When tetragonal Cu1 Ge1 Mn1 Na1 O4 in I4̄, no. 82 (start: HSE06) is calculated with G0W0@HSE06, the QP energy gap E_g from HSE06-based G0W0 is 2.21 eV, the minimum spin-conserving direct band gap (HSE06+G0W0) is 2.29 eV, the splitting between majority- and minority-spin conduction band edges in HSE06-based G0W0 is 0.00 eV and the VBM spin splitting (G0W0, HSE06 starting point) is 0.00 eV.

When trirutile Ta₂VO₆ (start: HSE06) is calculated with G0W0@HSE06, the QP energy gap E_g from HSE06-based G0W0 is 1.50 eV, the minimum spin-conserving direct band gap (HSE06+G0W0) is 1.50 eV, the splitting between majority- and minority-spin conduction band edges in HSE06-based G0W0 is 0.00 eV and the VBM spin splitting (G0W0, HSE06 starting point) is 0.00 eV.

We ran G0W0@HSE06 on triclinic Fe3 Mo5 O12 in P1, no. 1 (start: HSE06) and found that its QP energy gap E_g from HSE06-based G0W0 is 1.53 eV, its minimum spin-conserving direct band gap (HSE06+G0W0) is 1.53 eV, its splitting between majority- and minority-spin conduction band edges in HSE06-based G0W0 is 1.10 eV and its VBM spin splitting (G0W0, HSE06 starting point) is 0.55 eV.

When monoclinic As2 Cu2 Mn1 O8 Zn1 in C2/m, no. 12 (start: HSE06) is calculated with G0W0@HSE06, the QP energy gap E_g from HSE06-based G0W0 is 2.09 eV, the minimum spin-conserving direct band gap (HSE06+G0W0) is 2.20 eV, the splitting between majority- and minority-spin conduction band edges in HSE06-based G0W0 is 0.00 eV and the VBM spin splitting (G0W0, HSE06 starting point) is 0.00 eV.

When triclinic Li7 Nb2 O9 in P1̄, no. 2 (start: HSE06) is calculated with G0W0@HSE06, the QP energy gap E_g from HSE06-based G0W0 is 4.14 eV, the minimum spin-conserving direct band gap (HSE06+G0W0) is 4.15 eV, the splitting between majority- and minority-spin conduction band edges in HSE06-based G0W0 is 2.55 eV and the VBM spin splitting (G0W0, HSE06 starting point) is 0.06 eV.

When HgNi3XeO8 in R-3m (start: HSE06) is calculated with G0W0@HSE06, the QP energy gap E_g from HSE06-based G0W0 is 3.48 eV, the minimum spin-conserving direct band gap (HSE06+G0W0) is 3.49 eV, the splitting between majority- and minority-spin conduction band edges in HSE06-based G0W0 is 0.00 eV and the VBM spin splitting (G0W0, HSE06 starting point) is 0.00 eV.

We ran G0W0@HSE06 on orthorhombic Mn1 O3 Te1 in Pnma, no. 62 (start: HSE06) and found that its QP energy gap E_g from HSE06-based G0W0 is 4.89 eV, its minimum spin-conserving direct band gap (HSE06+G0W0) is 5.05 eV, its splitting between majority- and minority-spin conduction band edges in HSE06-based G0W0 is 0.00 eV and its VBM spin splitting (G0W0, HSE06 starting point) is 0.00 eV.

When orthorhombic Fe2 O4 V1 in Imma, no. 74 (start: HSE06) is calculated with G0W0@HSE06, the QP energy gap E_g from HSE06-based G0W0 is 1.43 eV, the minimum spin-conserving direct band gap (HSE06+G0W0) is 2.52 eV, the splitting between majority- and minority-spin conduction band edges in HSE06-based G0W0 is 0.98 eV and the VBM spin splitting (G0W0, HSE06 starting point) is 1.09 eV.